DFT results

Q: What does LDA give for wurtzite Al0.75Sc0.25N co-doped with Zn (4.17% of cation sites) and Zr (4.17% of cation sites) (0 GPa, Al32Sc12Zr2Zn2N48 quasirandom supercell, single configuration) (remark: the same calculation in HSE06 missed its lab check)?
A: The calculated band gap (counting any defect levels) is 2.7 eV.

Task: estimate the r2SCAN+rVV10 result for the reaction O-H* + Ge2H6 → O-GeH2(GeH3)* + H2 on amorphous SiO2 with 4.1 OH per nm² (1.45 nm² cell) (remark: one patch of a glass that a learned potential made; the slab has a lower form).
Answer: final-state (FS) bond length of the new Ge–O bond 1.82 Å